We ran r²SCAN+U+rVV10 on K2VCl4F2 (space group C2/m) and found that its F 2p electron count per atom (filled states) is 5.5 and its band center ε_2p − E_VBM of occupied F states is -4.18 eV. Experimentally, YCu2 (Imma) has a Debye temperature of 236 K (polycrystal, calorimetric, heat capacity fit). When YCu2 (space group Imma) is calculated with r2SCAN meta-GGA (remark: metallic, and in good metals electrons carry most of the heat), the electron thermal conductivity ke at 300 K (WF law) is 24 W/m-K, the B/G is 4.69, the longitudinal sound velocity vL is 4.08 km s⁻¹, the transverse wave speed cT is 1.66 km s⁻¹, the mean sound speed is 1.88 km s⁻¹, the Debye temperature is 216 K and the κ_min is 0.61 W/m-K.